According to transition-state theory on HSE06-D3(BJ)//r2SCAN+rVV10 (no better than guessing on published processes), the initial uptake of bis(cyclopentadienyl)dihydridomolybdenum with no inhibitor on non-crystalline MoO$_3$ bearing 4.1 surface OH per nm² as a stand-in for the native oxide of Mo metal in comparison with non-crystalline SiO$_2$ bearing 4.1 surface OH per nm² (precursor at 10 Pa) (remark: r2SCAN+rVV10 missed its lab check on sticking probabilities; first steps on ideal surfaces, not a film's selectivity; one patch of a glass that a learned potential made; the limits are for a further step that takes 1 s or no time; the slab has a lower form; this approach missed its lab check on selectivity; uptake on SiO2 may be too high; uptake on oxidised Mo is rough) has a lower limit of log10 of the uptake rate on oxidised Mo over that on SiO2 (350 °C) of -5.1.